First-principles data

1. film of ZrN(100) on CuAl₂(110), lattice match 2: r²SCAN+rVV10 work of separation W_sep 1.87 J/m^2, minimum distance across the interface d_min 2.09 Å, contact potential Vc -2.31 eV
2. film of LiBr(100) on Bi₂Al₄O₉(010): r²SCAN+rVV10 work of separation W_sep 0.276 J/m^2, minimum distance across the interface d_min 1.91 Å, interface dipole potential step ΔV 1.47 eV